First-principles data

[r2SCAN+rVV10] tetrafluorobenzene (C₆H₂F₄) (#15): volume = 10.6 Å³/atom
[r²SCAN] LaAu₂ZnAl₂ (#164): volume = 20.1 Å³/atom